Simulation summary

orthorhombic HfSi$_2$ (space group Cmcm), unsupported (010) film with a thickness of 0.97 nm, made, 6 atomic layers, both faces Si-terminated and cut 2.10 Å above the next Hf layer; PBEsol on rescaled r²SCAN geometries; electronic density of states at the Fermi energy, N(E$_F$) 0.716 states/(eV atom)
otherwise H-covered Si(110), reaction GeCl4(g) → GeCl3* + Cl* (dissociative adsorption) at two top atoms that face each other across a trough (bare Si and bare Si), 1.25 nm² cell; transition-state theory on HSE06-D3(BJ)//r²SCAN+rVV10 (remark: r2SCAN+rVV10 missed its lab check on barriers); log₁₀ of the rate of crossing the barrier from the gas, per free site, in s⁻¹, at p = 1 Torr and T = 600 °C 4.3; log₁₀ of the rate of crossing the barrier from the gas, per free site, in s⁻¹, at p = 1 Torr and T = 800 °C 4.0; log₁₀ of the rate of crossing the barrier from the gas, per free site, in s⁻¹, at p = 1 Torr and T = 1000 °C 3.9; log10[k(400 °C)/s⁻¹], starting from the adsorbed state 12.2; log10[k(600 °C)/s⁻¹], starting from the adsorbed state 12.4; log10[k(800 °C)/s⁻¹], starting from the adsorbed state 12.4
zinc-blende GaAs (space group F-43m), B on Ga's site next to a vacancy of Ga, charge -1, spin 1, about Cs symmetry, nucleus: As with 3 Ga at 2.44 to 2.46 Å, 3.78 Å from the atom with the most spin, mean of 2 alike; DD-PBE0 on HSE06 geometries; integrated spin magnetization in the atom's Voronoi volume 0.312 electrons
the reaction CH3CH2CH2CH3* → CH3CH2CH2CH2* + H* on Si-terminated TiSi(210) (axes b < c < a); optB88-vdW//rev-vdW-DF2 (remark: not checked against measurements); reaction energy with each species adsorbed separately 0.46 eV